compound & system & theory & remark & result \\
\hline
bare W(110) slab & reaction Hf(OtBu)4 → Hf(OtBu)3* + OtBu* (Hf(OtBu)4 = tetrakis(tert-butoxo)hafnium) at a full inhibitor layer of 3-hexyne (bound by hexyne → C6H9* + ½ H2; 3.4 per nm²), less one molecule per cell,, 10 Pa gas pressure, 1.48 nm² cell & transition-state theory on rev-vdW-DF2//r²SCAN+rVV10 & not checked against measurements; its electronic state is in doubt; the product can fall back, so it assumes a further step that takes 1 s; with estimated vibrations & log10 of the net rate per site in s⁻¹, ignoring competing reactions (150 °C) -31.3; log10 of the net rate per site in s⁻¹, ignoring competing reactions (250 °C) -29.4; log10 of the net rate per site in s⁻¹, ignoring competing reactions (350 °C) -28.2 \\
amorphous Si3N4 with 4.3 NH2 and 4.3 NH per nm² & reaction NH2* + EtSH → SEt* + NH3 (EtSH = ethanethiol), 1.16 nm² cell, gas at 10 Pa & transition-state theory on ωB97M-V//r²SCAN+rVV10 & r2SCAN+rVV10 missed its lab check on sticking probabilities; its edge-sharing tetrahedra may be unusually reactive; one patch of a glass that a learned potential made; the slab has a lower form & log10 of the net rate per site in s⁻¹, ignoring competing reactions (150 °C) -7.9; log10 of the net rate per site in s⁻¹, ignoring competing reactions (250 °C) -6.5; log10 of the net rate per site in s⁻¹, ignoring competing reactions (350 °C) -5.5; log10 of the net rate per site in s⁻¹, ignoring competing reactions (450 °C) -4.8 \\
clean TiN(100) & reaction [C4H7O]* + RuCp2 → C5H5* + [C4H7O]Ru(C5H5)* (RuCp2 = bis(cyclopentadienyl)ruthenium) at a full inhibitor layer of butanal (bound by butanal → C4H7O* + ½ H2; 5.6 per nm²), 10 Pa gas pressure, 1.78 nm² cell & transition-state theory on rev-vdW-DF2//r²SCAN+rVV10 & not checked against measurements; from a constrained structure, not a true saddle; its electronic state is in doubt; the final products' energy is unknown; with estimated vibrations & log10 of the net rate per site in s⁻¹, ignoring competing reactions (150 °C) -62.7; log10 of the net rate per site in s⁻¹, ignoring competing reactions (250 °C) -50.6; log10 of the net rate per site in s⁻¹, ignoring competing reactions (350 °C) -42.4 \\
amorphous SiO$_2$ surface bearing 4.1 OH groups per nm² & reaction [C4H12NSi]* + Ru(C6H6)(chd) → [C4H12NSi]Ru(C6H6)* + chd (Ru(C6H6)(chd) = (benzene)(1,3-cyclohexadiene)ruthenium) at a full inhibitor layer of bis(dimethylamino)dimethylsilane (bound by SiMe2(NMe2)2 + H* → SiC4H12N* + C2H7N; 2.1 per nm²), 10 Pa gas pressure, 1.45 nm² cell & transition-state theory on HSE06-D3(BJ)//r²SCAN+rVV10 & not checked against measurements; from a constrained structure, not a true saddle; one patch of a glass that a learned potential made; the separated products may be too high; the slab has a lower form; the true top may be higher; with estimated vibrations & log10 of the net rate per site in s⁻¹, ignoring competing reactions (150 °C) -33.8; log10 of the net rate per site in s⁻¹, ignoring competing reactions (250 °C) -27.6; log10 of the net rate per site in s⁻¹, ignoring competing reactions (350 °C) -23.4 \\
amorphous Al2O3 with 7.2 OH per nm² & reaction O-H* + Ru(PhEt)(Et-chd) → O-Ru(PhEt)(Et-chd·H)* (Ru(PhEt)(Et-chd) = (1-ethyl-1,4-cyclohexadiene)(ethylbenzene)ruthenium), 1.11 nm² cell, gas at 10 Pa & transition-state theory on r²SCAN+rVV10 & this method missed its lab check on sticking probabilities; a lower path may exist; crowded by its periodic images; one patch of a glass that a learned potential made; the product can fall back, so it assumes a further step that takes 1 s; the slab has a lower form & log10 of the net rate per site in s⁻¹, ignoring competing reactions (150 °C) -13.4; log10 of the net rate per site in s⁻¹, ignoring competing reactions (250 °C) -13.9; log10 of the net rate per site in s⁻¹, ignoring competing reactions (350 °C) -14.3; log10 of the net rate per site in s⁻¹, ignoring competing reactions (450 °C) -14.6 \\
amorphous TiO2 with 4.1 OH per nm² & reaction OH* + BuSH → SBu* + H2O (BuSH = butanethiol), 1.46 nm² cell, gas at 10 Pa & transition-state theory on HSE06-D3(BJ)//r²SCAN+rVV10 & r2SCAN+rVV10 missed its lab check on sticking probabilities; one patch of a glass that a learned potential made & log10 of the net rate per site in s⁻¹, ignoring competing reactions (150 °C) 3.2; log10 of the net rate per site in s⁻¹, ignoring competing reactions (250 °C) 3.4; log10 of the net rate per site in s⁻¹, ignoring competing reactions (350 °C) 3.2; log10 of the net rate per site in s⁻¹, ignoring competing reactions (450 °C) 3.0 \\
bare Mo(110) slab & reaction MoCl5 → MoCl4* + Cl* at a full inhibitor layer of butyl(dimethylamino)dimethylsilane (bound by SiMe2(nBu)(NMe2) → SiC8H20N* + ½ H2; 2.0 per nm²), less one molecule per cell,, 10 Pa gas pressure, 1.54 nm² cell & transition-state theory on rev-vdW-DF2//r²SCAN+rVV10 & not checked against measurements; from a constrained structure, not a true saddle; its electronic state is in doubt; other bonds change too; with estimated vibrations & log10 of the net rate per site in s⁻¹, ignoring competing reactions (250 °C) 4.1; log10 of the net rate per site in s⁻¹, ignoring competing reactions (400 °C) 4.1; log10 of the net rate per site in s⁻¹, ignoring competing reactions (550 °C) 4.0 \\
bare Ru(0001) & reaction Hf(NEtMe)4 → C12H31HfN4* + H* (by C-H scission; Hf(NEtMe)4 = tetrakis(ethylmethylamido)hafnium) at a full inhibitor layer of pyridine (bound by pyridine → pyridine*; 2.5 per nm²), 1.57 nm² cell, gas at 10 Pa & transition-state theory on optB88-vdW//r²SCAN+rVV10 & not checked against measurements; assumes that the H is carried off; the inhibitors move aside, over an unknown barrier; with estimated vibrations & log10 of the net rate per site in s⁻¹, ignoring competing reactions (150 °C) -2.3; log10 of the net rate per site in s⁻¹, ignoring competing reactions (250 °C) -3.2; log10 of the net rate per site in s⁻¹, ignoring competing reactions (350 °C) -3.7 \\
amorphous HfO$_2$ surface bearing 6.7 OH groups per nm² & reaction O-H* + HfCp2Me2 → O-Hf(C5H5)2Me* + CH4 (HfCp2Me2 = bis(cyclopentadienyl)dimethylhafnium) at a full inhibitor layer of trimethoxy(propyl)silane (bound by Si(nPr)(OMe)3 + H* → SiC5H13O2* + CH4O; 2.5 per nm²), less one molecule per cell,, 10 Pa gas pressure, 1.19 nm² cell & transition-state theory on rev-vdW-DF2//r²SCAN+rVV10 & not checked against measurements; one patch of a glass that a learned potential made; with estimated vibrations & log10 of the net rate per site in s⁻¹, ignoring competing reactions (150 °C) -9.4; log10 of the net rate per site in s⁻¹, ignoring competing reactions (250 °C) -8.1; log10 of the net rate per site in s⁻¹, ignoring competing reactions (350 °C) -7.2 \\
AlN(0001), with NH2 on three in four of the top Al atoms and NH3 on the rest, carrying the product of N-H* + RuO4 → N-RuO3(OH)* & reaction RuO3(OH)* + H2 → RuHO2(OH)2*, 1.00 nm² cell, gas at 10 Pa & transition-state theory on HSE06-D3(BJ)//r²SCAN+rVV10 & not checked against measurements; other bonds change too; the polar slab has an unscreened field; the product can fall back, so it assumes a further step that takes 1 s; the reference surface relaxed to a lower form; the surface rearranged as it relaxed; with estimated vibrations & log10 of the net rate per site in s⁻¹, ignoring competing reactions (150 °C) -21.2; log10 of the net rate per site in s⁻¹, ignoring competing reactions (250 °C) -16.7; log10 of the net rate per site in s⁻¹, ignoring competing reactions (350 °C) -14.7; log10 of the net rate per site in s⁻¹, ignoring competing reactions (450 °C) -14.1 \\
bare Cu(111) & reaction Hf(NMe2)4 → Hf(NMe2)3* + NMe2* (Hf(NMe2)4 = tetrakis(dimethylamido)hafnium) at a full inhibitor layer of 1-hexyne (bound by BuCCH → C6H9* + ½ H2; 6.1 per nm²), 1.48 nm² cell, gas at 10 Pa & transition-state theory on r²SCAN+rVV10 & not checked against measurements; a surface atom is drawn up, over an unknown barrier; from a constrained structure, not a true saddle; its electronic state is in doubt; the final products' energy is unknown; with estimated vibrations & log10 of the net rate per site in s⁻¹, ignoring competing reactions (150 °C) -52.4; log10 of the net rate per site in s⁻¹, ignoring competing reactions (250 °C) -43.4; log10 of the net rate per site in s⁻¹, ignoring competing reactions (350 °C) -37.3 \\